When the etch reaction HfO2(s) + 4 CH3OH(g) → Hf(OCH3)4(g) + 2 H2O(g) of bulk HfO$_{2}$ crystal in P21/c is calculated with rev-vdW-DF2//r2SCAN+rVV10 (remark: only r2SCAN+rVV10 has a lab check's verdict), the overall energy of reaction per atom etched is 1.51 eV. When gaseous BH2F⁺ (doublet, cation of: fluoroborane) is calculated with ωB97X-D3(BJ), the r(B-H) (center to ligand) is 1.285 Å, the r(B-F) is 1.241 Å, the θ$_{min}$(F–B–H) is 135 °, the largest angle subtended at B by F and H is 136 ° and the hydrogen–boron–hydrogen angle is 89 °. We ran HISS on H interstitial (H_i) near the interface, o-Hf$_{0.5}$Zr$_{0.5}$O$_{2}$(100) on a-SiO$_{2}$ (0.9 Å from interface 1 in a-SiO$_{2}$, bonded to 1 O for q = +1 and to 1 Si for q = -1) (remark: one site in one model; the same calculation in HSE06 missed its lab check) and found that its E(+1/-1) − E$_{v}$, orthorhombic Hf$_{0.5}$Zr$_{0.5}$O$_{2}$ is 4.73 eV. We ran r2SCAN with HSE06 band edges on a Zn-for-In substitution (Zn$_{\mathrm{In}}$) in wurtzite InN (μ$_{i}$ = μ$_{i}$(pure element) for every species) (remark: an unsure finite-size correction; not checked against measurements) and found that its midgap formation energy is 1.90 eV and its energetically most favorable charge state, Fermi level halfway between VBM and CBM is -1 e.